DFT results

Crystal, Space group, System, Theory, Remark, Result
low-density a-InGaZnO4 model with ρ = 5.53 g·cm⁻³, -, "Zn atom (bonded to 4 O; 3.34 Å from the defect) at interstitial H (charge -1; as H on metal; nearest metals In at 1.9 Å, In at 2.0 Å, Zn at 2.2 Å, Ga at 3.2 Å and Zn at 3.3 Å)", r2SCAN, such values missed their lab check; a learned potential made the glass; usually not the lowest form at this charge, ⁶⁷Zn quadrupolar coupling constant C_Q 42.2 MHz; quadrupolar asymmetry parameter η_Q 0.39
non-crystalline In–Ga–Zn oxide with [In]:[Ga]:[Zn] = 4:2:3, -, "In atom (bonded to 5 O at 2.04 to 2.20 Å), no defects, quench #3", r2SCAN, "such values missed their lab check, which had only other elements; a learned potential made the glass", C_Q(¹¹⁵In) -200 MHz; quadrupolar asymmetry parameter η_Q 0.88
"Ru(0001), with a quarter layer of O in hcp hollows (2×2)", -, "surface Ru atom (bonded to H, O and 9 Ru, and to C of the adsorbate; 1.0 Å below the adsorbate-free surface's top heavy atom) beside the adsorbed product of the step Pt(MeCp)Me3 → C9H15Pt* + H* (Pt(MeCp)Me3 dissociates at a C-H bond of the ring's methyl), coverage 0.99 per nm²", PBEsol ΔSCF on r2SCAN+rVV10 geometries, "its lab check passed, but had no case like this; the product may have lower forms", "Ru 3d5/2 core-level binding energy (CLBE, Fermi-level reference, aligned to one measured peak) 280.09 eV; ruthenium 3d5/2 core-electron binding energy shift (ΔCEBE) from the same level in the substrate 0.10 eV"
clean Ge(100)-p(2×2) with buckled dimers, -, "surface Ge atom (bonded to 3 Ge, and to Hf of the adsorbate; 0.3 Å below the adsorbate-free surface's top heavy atom) beside the adsorbed product of the step Hf(NMe2)4 → Hf(NMe2)3* + NMe2*, adsorbed at a surface density of 0.78 × 10¹⁴ per cm²", r2SCAN on r2SCAN+rVV10 geometries, the product may have lower forms, "ground-state Bader charge of Ge -0.37 e; final-state partial charge on Ge from Bader analysis, including the charge of the core hole -0.62 e"
the gas-phase dissociative ionization e⁻ + Co(EtCp)H → CoH⁺ + EtCp + 2 e⁻, -, -, ωB97M-V//ωB97X-D3(BJ), not checked against measurements, thermochemical threshold E_th(0 K) 11.21 eV
"hydroxylated anatase TiO2(001), with 4.7 terminal OH per nm²", -, "etch step HCl(g) → Cl (on 1 Ti) + H (on 1 O) (HCl splitting its H-Cl bond, starting over Ti and O), 1.28 nm² cell", r2SCAN+rVV10, not checked against measurements, E_a from the adsorbed state 0.19 eV; TS energy relative to separated reactants -0.09 eV; reverse activation energy 0.36 eV; overall energy barrier (largest energy rise from any state to any later state) 0.19 eV
the gas-phase dissociative ionization e⁻ + CoCp(OH2) → Co(OH2) + Cp⁺ + 2 e⁻, -, -, B2GP-PLYP-D3(BJ)//ωB97X-D3(BJ), not checked against measurements, thermochemical threshold E_th(0 K) 11.79 eV
[V(OH)3(H2O)3] dissolved in water, -, "oct., spin mult. 3", B3LYP-D4/C-PCM with no outer waters, -, highest harmonic frequency 3841 cm⁻¹
"wurtzite Zn0.67Mg0.33O doped with Y (4.17% of cation sites), charge-compensated by cation vacancies (2.08% of cation sites)", -, "cell and ions relaxed to zero stress, single Zn29Mg16Y2O48 SQS cell", r2SCAN+rVV10, -, average effective coordination number of O 3.9; average bond length of O 1.976 Å
"W (110), bare", -, "reaction HfCl4 → HfCl3* + Cl* at a full inhibitor layer of hexanethiol (bound by HexSH → C6H13S* + ½ H2; 6.1 per nm²), less one molecule per cell,, A = 1.48 nm², P = 10 Pa", transition-state theory on rev-vdW-DF2//r2SCAN+rVV10, "not checked against measurements; from a constrained structure, not a true saddle; the inhibitors move aside, over an unknown barrier; the reference layer relaxed to a lower form; the top may be a constrained point on the way into the layer; with estimated vibrations", "Arrhenius E_a of the reaction from the adsorbed state at 250 °C 1.76 eV; log k (base 10, k in s⁻¹) for the surface reaction from the adsorbed state at 250 °C -4.8; log10 of the back-reaction rate constant in s⁻¹ at 250 °C -4.3; log10 of the reactive sticking coefficient at 250 °C -18.2"
the gas-phase dissociation Sb(NMe2)2⁺ → Sb(NMe2) + NMe2⁺, -, -, ωB97M-V//ωB97X-D3(BJ), "not checked against measurements; a ground state's spin is unsure; the ion is taken intact, though it has a lower isomer", ΔE of dissociation at 0 K 4.83 eV
single H substituting for one O in amorphous In–Zn oxide of composition In:Zn = 1:1, -, "n-type limit (E_F at the CBM), references ½O2 and ½H2", HSE06 (relaxed in HSE06), "a learned potential made the glass; not checked against measurements; some of its traps are shallow in r2SCAN, and may ionise in a larger cell", "std. dev. of formation energy over sites, q = -1 0.75 eV"
tantalum nitride, P-6m2, "vacancy-assisted silicon migration, substitutional on the Ta site, paired with a Ta vacancy, chemical potentials limited by the elemental phases or spontaneous vacancy formation, competing compounds neglected", optB86b-vdW on r2SCAN geometries, the same calculation in r2SCAN missed its lab check; a structure wasn't relaxed in its final electronic state; diffusion in real samples may be far faster, "activation energy of diffusion with equilibrium vacancies, Ta-rich 6.32 eV; activation energy of diffusion with equilibrium vacancies, N-rich 3.65 eV"
peroxide-type STH defect (q = +2) in a-InGaZnO (In/Ga/Zn = 1/3/2), -, "located within a few Å of an O atom contributing to the VBM, whose bonds were originally 1.90 and 1.91 Å to Zn and 2.06 Å to In, ε_F at the CBM, relative to the defect-free host", DD-PBE0, "a learned potential made the glass; not checked against measurements, and a related check on crystals missed; one site in one model", "defect formation energy, q = +2 5.50 eV"
monoclinic hafnia, -, "nearest-neighbor N_{O}–F_{i} pair, charge -1, spin 1/2, on the O site with 3 Hf at a mean 2.08 Å, about C1 symmetry, nucleus: O with 3 Hf at 2.04 to 2.09 Å, 2.44 Å from the atom with the most spin", HSE06, this charge is never the stable one, ¹⁷O A_iso -32.7 MHz; electron–nuclear dipolar coupling constant T for ¹⁷O (A∥ = A_iso + 2T) -11.6 MHz; ¹⁷O C_Q 0.81 MHz; electric field gradient asymmetry parameter 0.75; ∫(ρ↑ − ρ↓) dV over the atom's Voronoi cell 0.067 electrons; local s-channel spin population (PAW-sphere projection) 0.004 electrons
charge-compensated Co-doped tetragonal ZrO2 (P42/nmc) with Co on 6.25% of cation sites and vacancies on 3.12% of O sites, -, "cell and ions relaxed to zero stress, single Zr30Co2O62 SQS cell", r2SCAN+rVV10, -, average effective coordination number of Co 4.8; average bond length of Co 2.070 Å; average effective coordination number of Zr 6.7; average bond length of Zr 2.152 Å; average effective coordination number of O 3.4; average bond length of O 2.149 Å